DFT results

Calculations on ZrNbTa2Ge2 (space group P4mm) with GGA-PBEsol yield a N(E) within ~0.2 eV of EF of 0.437 states/eV per atom, an elastic stiffness c11 of 215.6 GPa, an elastic stiffness c12 of 221.2 GPa, an elastic stiffness c13 of 92.22 GPa, an elastic stiffness c33 of 359.6 GPa and an elastic stiffness c44 of 64.78 GPa.